* cubic BN in F4̄3m, C_N-Be_B, charge -1, spin 1/2, about C3v symmetry, nucleus: B with 1 C at 1.55 Å and 3 N at 1.57 to 1.59 Å, 1.55 Å from the atom with the most spin, mean of 3 alike: HSE06 hybrid DFT (remark: in a test radical the isotropic part was over 25% off the all-electron value) ¹¹B isotropic HFCC -14.3 MHz, dipolar hyperfine coupling T of ¹¹B (A∥ = a_iso + 2T) 3.09 MHz